Calculated properties

formula; case; method; remark; result
bismuth-doped Hf₀.₅Zr₀.₅O₂, antipolar orthorhombic phase (Pbca), 18.8% of cation sites doped, 4.69% of oxygen sites vacant as compensation; stress-free, one quasi-random Hf13Zr13Bi6O61 cell; r2SCAN+rVV10; -; "mean Bi charge state from Bader partitioning, positive for electron loss 1.96 e; mean Hf charge state from Bader partitioning, positive for electron loss 2.72 e; mean Zr charge state from Bader partitioning, positive for electron loss 2.68 e; mean O charge state from Bader partitioning, positive for electron loss -1.34 e"
bismuth-doped tetragonal HfO₂ (space group P42/nmc) with Bi on 12.5% of its cation sites and compensating vacancies on 3.12% of its O sites; stress-free, one quasi-random Hf28Bi4O62 cell; r2SCAN+rVV10; the tetragonal cell is distorted, and is tetragonal only on average; "mean Bi charge state from Bader partitioning, positive for electron loss 1.98 e; mean Hf charge state from Bader partitioning, positive for electron loss 2.73 e; mean O charge state from Bader partitioning, positive for electron loss -1.36 e"